Calculations on FeLaC2 [#9] with r²SCAN yield a resistivity times mean free path along worst axis of 512 ×10⁻¹⁶ Ω m².